Computed values

BLYP run on CuInGa4Se8 (P-42m) finished: formation energy = -0.6 eV per atom
TASK run on C2H6N10O2 (P-1), +2% biaxial strain in the (001) plane, other dimensions held (remark: doubtful) finished: hole mass (harmonic mean over directions) = 6.184 m_e